Calculations on the band of the O-C stretch of CH3 bonded to O (mixed with the skeletal bend at Si bonded to C and three O; 2 modes per cell) at the reacting site after the step O-H* + Si(nPr)(OMe)3 → O-Si(nPr)(OMe)2* + MeOH on α-cristobalite SiO2(101) slab bearing 4.9 single silanols (≡Si-OH) per square nanometer of surface (1.6 nm² per periodic cell) with r2SCAN+rVV10 (remark: such values missed their lab check in r2SCAN+rVV10; the product may have lower forms) yield a harmonic vibrational frequency (intensity-weighted average) of 1090 1/cm and a harmonic vibrational frequency upon H-to-D isotopic substitution of 1099 1/cm.
With DFT (PBEsol), we obtain for the band of the twist of BH2 bonded to Ge and Si (one mode per cell) at the reacting site after the step BH3(g) → BH2* + H* (at the two atoms of one dimer (bare Si and bare Ge)) on Si(001)-2×1 with all other surface sites capped by H (2.4 nm² per periodic cell) (remark: the product may have lower forms) a harmonic wavenumber of 654 1/cm.
With DFT (r2SCAN), we obtain for the P-O pair (P_Si–O_i) in beta-Si3N4 (charge -1, Cs symmetry, further mode above the host's phonon bands: the only one, largest on an N with 2 Si as neighbours) a harmonic wavenumber of 1217 1/cm.
With PBEsol at r2SCAN's lattice, we obtain for the Cl-H pair (Cl_O–H_i) in alpha-Al2O3 (charge +2, C1 symmetry, local vibrational mode: the highest of 3, mainly a stretch of O-H) (remark: rough, as the stretch pulls hard on its neighbours) a harmonic wavenumber of 3056 1/cm.